Simulation summary

| Compound | Symmetry | System | Theory | Result |
|---|---|---|---|---|
| 211 MAX phase Ta2AlC(10-10) surface | - | thickness t = 8.0 Å | DFT-PBEsol | density of states within about 0.2 eV of the Fermi level 0.519 states/eV per atom |
| L12 TiIr3 | Pm-3m, no. 221 | - | DFT-r2SCAN | density of states within about 0.2 eV of the Fermi level 0.648 states/eV per atom; mean Fermi velocity 4.910 10⁵ m/s |